DFT-HSE06 gives O vacancy in the vicinity of the a-InGaZnO4/a-SiO2 interface (model no. 2) (layer: amorphous SiO2, distance from interface 1: 5.7 Å, bonded atoms: 2 Si) (remark: one site in one model; this method missed its lab check) a defect level (+2/0) above EV of a-InGaZnO4 of 1.64 eV, a (+2/0) charge transition level below the CBM of amorphous InGaZnO4 of 0.98 eV, a defect level (+2/0) above EV of a-SiO2 of 2.80 eV and a (+2/0) charge transition level below the CBM of amorphous SiO2 of 4.67 eV.